Simulation summary

Task: estimate the AM05 result for MgZrRh (P4/nmm).
Answer: theoretical band gap 0.00 eV

Task: estimate the DFT-HSE06 result for CsAlO$_2$ (cesium aluminum oxide) (I$\bar{4}$2d, #122) (lattice fixed to that of RbAlO$_2$).
Answer: theoretical band gap 6.79 eV

Q: What does LAK give for CsGeSbI$_6$ (P312, #149) (external pressure of 1 GPa)?
A: The theoretical band gap is 2.40 eV.

Q: What does DFT (LDA) give for Zn2Ga2Sn2Sb5As (C2)?
A: The theoretical band gap is 0.00 eV.